low-cristobalite SiO2 (101) facet terminated by single silanols at 4.9/nm², C atom (bonded to H and 2 C; one of 3 alike) of intact adsorbed MgCp2, adsorbed at an areal density of 0.61/nm² | HSE06 ΔSCF on r2SCAN+rVV10 geometries (remark: not checked against measurements; partly dissociated, with a bond stretched by over 18%) | core-level C 1s binding-energy shift (relative to C bonded to H, 2 C and Mg in gaseous MgCp2): -0.82 eV